Simulation summary

* HfTiZr₂S₆Se₂ [Cm, No. 8]: optPBE-vdW average volume per atom 23.5 A^3/atom
* LaRu₂Si₂N [I4/mmm, No. 139]: DFT (PBEsol) elastic stiffness coefficient c33 281.2 GPa, elastic stiffness coefficient c44 62.78 GPa, free-carrier plasma energy averaged over all directions 2.808 eV, basal-plane Drude plasma energy ħω_p 2.775 eV, Drude plasma energy ħω_p along the c axis 2.873 eV, direction-averaged ρλ 28.91 10⁻¹⁶ Ω m²
* Zn4SSeTe2 [R3m]: hybrid DFT (HSE06) calculated lowest direct band-gap energy E_dir 1.382 eV
* RbPtF6 [R-3m]: DFT (r2SCAN) average nearest-neighbour interatomic distance 2.026 Å
* ZnN₂F₂ [C2/m, No. 12]: DFT-LDA (remark: without LO-TO splitting) highest phonon wavenumber at q = 0 (without LO–TO splitting) 2471 cm^-1
* MnPd₅ [P4/mmm, No. 123]: MACE-MPA-0 (machine-learned potential) (remark: not the ground state) elastic stiffness coefficient c44 83.70 GPa, Voigt-Reuss-Hill Poisson ratio ν_VRH 0.344, polycrystalline longitudinal sound velocity 4.455 km/s, speed of sound (shear waves, polycrystal) 2.172 km/s, θD^el 291.9 K
* Ge₅C [P3m1, No. 156]: vdW-DF DOS within ~0.2 eV of EF 0.110 states/eV per atom
* CuAl₄GaO₈ [R3m, No. 160]: SevenNet-0 (machine-learned potential) (remark: without LO-TO splitting) highest phonon wavenumber at q = 0 (without LO–TO splitting) 762 cm^-1
* BaAs₂B₂O₇ [R32, No. 155]: AM05 average volume per atom 12.9 A^3/atom
* MgNbVO₂F₈ [Cm, No. 8], +3.6% axial strain in the [100] direction: LDA+U average volume per atom 13.6 A^3/atom
* Ta₂NbW₅ [P4̄m2, No. 115]: SevenNet-l3i5 (machine-learned potential) formation enthalpy -0.13 eV/atom
* CdSn3Se4 [Pm-3m]: DFT (r2SCAN) average volume per atom 26.2 A^3/atom